{"formula": "Ta4VMo", "sg": "Amm2", "xc": "MACE-MPA-0 (machine-learned potential)", "remark": "without LO-TO splitting", "highest optical phonon frequency at Γ [1/cm]": 193}
{"formula": "LaIrPdSb₂", "sg": "P4/nmm, no. 129", "xc": "r2SCAN", "atomic volume [Å3/atom]": 22.4}